We ran r2SCAN+SOC on the La-Pt-Ga compound LaPt6Ga4 [P-6m2] and found that its density of states within about 0.4 eV of the Fermi level is 0.395 states/eV per atom.